Calculated properties

orthorhombic palladium monosilicide, +4.5% biaxial strain in (010), no Poisson relaxation; PBEsol; mean NN distance: 2.489 angstrom; smallest first-neighbour distance of palladium: 2.489 angstrom; longest Pd–X distance (X = first-shell neighbor): 3.018 angstrom